With r²SCAN+rVV10, we obtain for a surface W atom (bonded to 10 W, and to Ge of the adsorbate; 0.1 Å above the adsorbate-free surface's top heavy atom) beside reacted GeH4 (split into GeH (on W) and 3 × H (on W)) on bare W(110) slab (adsorbate coverage of 0.88 per nm²) (remark: other products may be lower) a shortest bond length W-W of 2.72 Å, a longest bond length W-W of 3.19 Å and a bond length W-Ge (to the adsorbate) of 2.95 Å.